First-principles data

| crystal | symmetry | theory | result |
|---|---|---|---|
| MgMn2SnO6 | R3, #146 | r²SCAN+U | elastic constant C11 307 GPa; elastic constant C12 140 GPa; elastic constant C13 103 GPa; elastic constant C33 245 GPa; elastic constant C44 69.7 GPa; elastic constant C14 10.2 GPa |
| SrSb2F12 | C2, #5 | r²SCAN+rVV10 | elastic constant C44 8.7 GPa; elastic constant C55 13.4 GPa; elastic constant C66 4.6 GPa; elastic constant C15 5.4 GPa; elastic constant C25 -5.6 GPa; elastic constant C35 -0.3 GPa |
| SmIr2Si2 | P4/nmm | DFT-r2SCAN | elastic constant C11 275 GPa; elastic constant C12 155 GPa; elastic constant C13 140 GPa; elastic constant C33 294 GPa; elastic constant C44 78.9 GPa; elastic constant C66 71.1 GPa |
| In2SnBi2 | C2/m, #12 | r²SCAN+rVV10 | elastic constant C44 3.0 GPa; elastic constant C55 2.4 GPa; elastic constant C66 10.3 GPa; elastic constant C15 -3.0 GPa; elastic constant C25 2.1 GPa; elastic constant C35 2.5 GPa |